DFT results

[r²SCAN+rVV10] triclinic C26H18Cl6N2O2 in P-1, No. 2: number of electrons in occupied 2p states per C atom = 2.7, centre of gravity of the occupied C 2p states with respect to the top of the valence band = -5.51 eV, number of electrons in occupied 1s states per H atom = 0.7, centre of gravity of the occupied H 1s states with respect to the top of the valence band = -6.57 eV, number of electrons in occupied 2p states per O atom = 4.2, centre of gravity of the occupied O 2p states with respect to the top of the valence band = -6.39 eV
[DFT (r2SCAN)] tetragonal La2Au4Ge3Bi in P-4m2, No. 115: number of electrons in occupied 5d states per La atom = 2.1, La 5d-band center vs. EF (occupied states) = -2.65 eV, number of electrons in occupied 4f states per La atom = 0.2, La 4f-band center vs. EF (occupied states) = -1.90 eV, number of electrons in occupied 5d states per Au atom = 9.6, Au 5d-band center vs. EF (occupied states) = -5.16 eV